Calculated properties

[r2SCAN] Cd₅HgS₅Te (P3m1, no. 156), under 4 GPa: ΔV/V0 = -6.071 %
[r2SCAN] AsC₂GaMn₄ (P6̄m2, no. 187), under 3 GPa: ΔV/V0 = -2.187 %